Fe3 Ga4 Mn4 Ni4 Ru1 [P4̄3m]
functional: DFT (LDA)
bulk modulus K: 230 GPa

Cd2Sn2As3P [Fmm2]
functional: SevenNet-0 (machine-learned potential)
bulk modulus K: 47 GPa

Al2 Hg1 Se2 Te2 [P1]
functional: PET-OMAD-S (machine-learned potential)
bulk modulus K: 31 GPa

Sc₅CuS₈ (scandium copper sulfide) [F4̄3m]
functional: PET-MAD-S 1.6 (machine-learned potential)
bulk modulus K: 75 GPa